First-principles data

the reaction Ir(EtCp)(chd)* → Ir(EtCp)* + chd* on Ir(211) precovered with 1.6 (EtCp) per nm², 1.82 nm² cell, chd: 1,3-cyclohexadiene by harmonic transition-state theory on RPBE//rev-vdW-DF2 (remark: may be too fast, as any rise to the separated fragments isn't counted) -> log10 of the probability of reaction per impinging gas molecule at 300 °C, provided the layer does not block it -21.5
the reaction N2H4* → NH2NH* + H* on Mo(110) precovered with 7.1 F per nm², 1.12 nm² cell by harmonic transition-state theory on r²SCAN+rVV10//rev-vdW-DF2 (remark: the same calculation in rev-vdW-DF2 missed its lab check on clean surfaces' barriers; the layer rearranges into a higher form than its reference, and a lower one may exist; any barrier to entering the layer is left out) -> log10 of the probability of reaction per impinging gas molecule at 300 °C, provided the layer does not block it 0.0
reaction Ru(acac)3* → Ru(CH3C(O)CHC(CH2)O)(acac)2* + H* on Ru(0001) precovered with 5.0 O per nm², 1.59 nm² cell, acac: acetylacetonate by harmonic transition-state theory on r²SCAN+rVV10//rev-vdW-DF2 (remark: the same calculation in rev-vdW-DF2 missed its lab check on clean surfaces' barriers; any barrier to entering the layer is left out; may be too fast, as any rise to the separated fragments isn't counted) -> log10 of the probability of reaction per impinging gas molecule at 300 °C, provided the layer does not block it 0.0
Rh(CH2CHCH2)3* → Rh(CH2CHCH2)2(CH2CHCH)* + H* on Rh(111) precovered with 3.2 CH2CHCH2/nm², 1.57 nm² cell by harmonic transition-state theory on RPBE//rev-vdW-DF2 (remark: may be too fast, as any rise to the separated fragments isn't counted) -> log10 of the probability of reaction per impinging gas molecule at 300 °C, provided the layer does not block it -31.7